An In atom (bonded to 6 O; 3.12 Å from the defect) at interstitial H (charge +1; as a hydroxyl; nearest metals In at 2.4 Å, In at 2.6 Å, Ga at 3.0 Å, In at 3.1 Å and In at 3.3 Å) in amorphous In-Ga-Zn-O (In:Ga:Zn = 3:2:1) was studied in DFT (r2SCAN) (remark: such values missed their lab check, which had only other elements; a learned potential made the glass), where its ¹¹⁵In quadrupolar coupling constant C_Q equals 153 MHz and its η_Q equals 0.37.
The reaction Al(CH3COO)3* → Al vacancy + Al(CH3COO)3(g) at a top Al atom (originally bonded to 3 O and 3 F) on fluorinated α-Al2O3(0001), with 15.3 F per nm² (1.37 nm² cell) was studied in RPBE//r2SCAN+rVV10 (remark: not checked against measurements), where its desorption energy of the volatile etch product equals -0.22 eV.
a single O adatom on Zn(0001) was studied in RPBE (remark: the same calculation in r2SCAN+rVV10 missed its lab check on barriers), where its E_d (hopping, easiest direction) equals 0.622 eV.
Within harmonic transition-state theory on rev-vdW-DF2, the reaction Ru(dmpd)2* → Ru(dmpd)* + dmpd* on Ru(0001) precovered with 5.0 O per nm² (1.59 nm² cell, dmpd: 2,4-dimethylpentadienyl) (remark: this method missed its lab check on clean surfaces' barriers; any barrier to entering the layer is left out; DFT didn't follow the whole path; may be too fast, as any rise to the separated fragments isn't counted) is found to have a log10 of the reactive sticking coefficient at 300 °C, neglecting site blocking by the layer of 0.0.
Within DFT (r2SCAN), Re on Ta's site in amorphous Ir45Ta55 (mean over sites) (remark: not checked against measurements; a learned potential made the glass; only 2 sites gave a value) is found to have an E_sub (vs. bulk Re and bulk Ta) of -0.04 eV.
A hydrogen–nitrogen defect pair (H_i–N_O) in quartz-type germanium(IV) oxide (charge 0, C1 symmetry, atom: the defect's H, with 1 N as neighbours) was studied in DFT (r2SCAN), where its Einstein frequency along the stiffest axis (all other atoms fixed) equals 3306 1/cm, its Einstein-oscillator wavenumber ν̃_E for one atom vibrating along its second-stiffest axis in an otherwise rigid lattice equals 1166 1/cm and its Einstein wavenumber along the softest principal axis (all other atoms fixed) equals 571 1/cm.
gaseous InCl2(NEt2) (name: dichloro(diethylamido)indium) was studied in binary-encounter-Bethe (BEB) theory on G0W0 levels//ωB97X-D3(BJ) (remark: not checked against measurements), where its Maxwellian electron-impact ionization rate coefficient at T_e = 2 eV equals 5.7e-16 m³/s, its Maxwellian electron-impact ionization rate coefficient at T_e = 3 eV equals 4.8e-15 m³/s, its Maxwellian electron-impact ionization rate coefficient at T_e = 5 eV equals 3.2e-14 m³/s and its Maxwellian electron-impact ionization rate coefficient at T_e = 10 eV equals 1.7e-13 m³/s.
Within PBE0-D3(BJ) on r2SCAN+rVV10 geometries, one He atom in amorphous Ta3N5 (at one cell's bottleneck, in a ring of 4 Ta and 4 N atoms, centred 1.82 Å from the nearest atom of the undisturbed glass, closest contact He to N 2.04 Å) (remark: not checked against measurements; a learned potential made the glass) is found to have an E_a for permeation (highest transition state on the easiest route through the glass vs. the free gas) of 1.71 eV and a bottleneck energy of the easiest diffusion path through the glass, relative to the most stable site of 1.52 eV.